YRh2GeSi(001) surface (I4mm, No. 107), Ge-terminated, with 2 Rh beneath | r²SCAN | work function 4.5 eV
BaNiGe(100) surface (Pnma, No. 62), BaGe-terminated, with Ni beneath | r²SCAN | work function 2.7 eV
D022 VPd3(001) surface, VPd-terminated, with 2 Pd beneath | r²SCAN | work function 4.6 eV
Pd4Se(001) surface (P-421c, No. 114), terminated by half a plane of Se, with 2 Pd beneath | r²SCAN | work function 4.9 eV
ordered SrIn0.5Ga3.5(001) surface (P-4m2, No. 115), terminated by half a plane of Sr, with Ga and InGa beneath | r²SCAN | work function 3.0 eV
EuCuO2 (R-3m), (0001) surface, ending in half a plane of Cu over O | r²SCAN | work function 4.4 eV
La3Ni2As2N3(101) surface (I4/mmm, No. 139), La-terminated, with N and La beneath | r²SCAN | work function 2.3 eV
TbRh2Si2 (I4/mmm), (101) surface, ending in Rh over Si | r²SCAN | work function 4.8 eV
Ag2BiS3(-121) surface (P-1, No. 2), terminated by 3 S, with Ag4Bi2 beneath | r²SCAN | work function 5.5 eV
shandite-type Pd3Tl2S2(0001) surface, Tl-terminated, with S beneath | r²SCAN | work function 4.1 eV
Ca6MgAl(101) surface (I4/mmm, No. 139), Ca-terminated, with Ca and Al beneath | r²SCAN | work function 2.9 eV
Co3InSnS2(0001) surface (R-3m, No. 166), terminated by half a plane of In, with S beneath | r²SCAN | work function 4.6 eV
Sc4HfAg3(001) surface (P4/mmm, No. 123), Ag-terminated, with Sc, Ag and Sc beneath | r²SCAN | work function 4.0 eV
fcc rhodium monohydride(100) surface, RhH-terminated, with RhH beneath | r²SCAN | work function 4.9 eV
Cu3Au-type ScIr3(100) surface, terminated by 2 Ir, with ScIr beneath | r²SCAN | work function 5.2 eV
Ho3PON4 (I4/mcm), (100) surface, ending in Ho over 2 N | r²SCAN (remark: The ionisation energy lies outside the usual range, so it may be wrong) | work function 1.4 eV
CaAuSb (P63mc), (10-12) surface, ending in Sb over Au and 2 Ca | r²SCAN | work function 3.9 eV
rock salt mercuric telluride(110) surface (Fm-3m, No. 225), terminated by half a plane of HgTe, with HgTe beneath | r²SCAN+rVV10 | work function 5.0 eV [observed: HgTe (F-43m): work function = 5.9 eV]
Sc2Te(001) surface (Pnma, No. 62), terminated by half a plane of Sc, with Te, Sc, Te, Sc, Sc, Sc, ScTe, ScTe, Sc, Sc, Sc, Te, Sc, Te, 2 Sc and Te beneath | r²SCAN | work function 3.6 eV
Ca5Si3(101) surface (I4/mcm, No. 140), Ca-terminated, with Si, Ca, Si, Ca and Si beneath | r²SCAN | work function 3.3 eV
Ga2Ti7O6(20-1) surface (C2/m, No. 12), O-terminated, with Ti and O beneath | r²SCAN | work function 4.1 eV
NbRh(10-1) surface (P2/m, No. 10), Nb-terminated, with Rh beneath | r²SCAN | work function 4.6 eV
1H-CaAlSi(10-10) surface (P-6m2, No. 187), terminated by half a plane of Ca, with Si beneath | r²SCAN | work function 3.0 eV
ZrCu2Zn(111) surface (Fm-3m, No. 225), terminated by half a plane of Cu, with Zr beneath | r²SCAN | work function 3.7 eV